Computed values

When Sn<sub>4</sub>Sb<sub>5</sub>Te<sub>3</sub> [P-3m1, #164] is calculated with r²SCAN+rVV10, the average C<sub>abs</sub>/V of a small sphere in water (λ = 700–1350 nm) is 1.4 μm² per μm³ and the average C<sub>abs</sub>/V of a small sphere in water (λ = 400–700 nm) is 7.7 μm² per μm³.